{"compound": "PdSrSi₃", "space_group": "I4mm", "system": "(100) facet, 8.5 Å thick film", "method": "optPBE-vdW", "work function [eV]": 3.99}